Computed values

CuCl (110), top Cu atom (originally bonded to 3 Cl) carrying 1 TMEDA (TMEDA = tetramethylethylenediamine), 1.60 nm² cell / r2SCAN+rVV10 (remark: the whole slab distorted, so it may not be the real surface) / net Bader charge on the Cu atom: 0.61 e / overall QTAIM (Bader) charge of the ligands: 0.16 e / outward displacement of the Cu atom: 1.56 angstrom / minimum bond length of the Cu atom to the surface: 2.31 angstrom / number of surface bonds retained by the Cu atom: 2